DFT results

ordered Si0.4375Ge0.5625 (space group P3m1) / PET-OMat-S (machine-learned potential) / atomic volume 22.2 Å3/atom
CaGa2 (space group P63/mmc) / BEEF-vdW / atomic volume 22.0 Å3/atom
CaRhN (space group P4_2/mmc) / MS-B86bl / atomic volume 16.7 Å3/atom
Ba2TiMnSe6 (space group P-3m1), +2.25% (0001) biaxial strain / DFT-PBEsol (remark: not the ground state) / atomic volume 25.0 Å3/atom
ZrTa2W3 (space group P4/mmm) / DFT-HSE06 / atomic volume 17.4 Å3/atom
In4BP5 (space group R3m) / DFT-r2SCAN / atomic volume 23.0 Å3/atom
Fe2Co2Al (space group R-3m) / PET-OMat-S (machine-learned potential) / atomic volume 11.6 Å3/atom
Mn3PtC (space group P-4m2) / SevenNet-0 (machine-learned potential) (remark: doubtful) / atomic volume 12.3 Å3/atom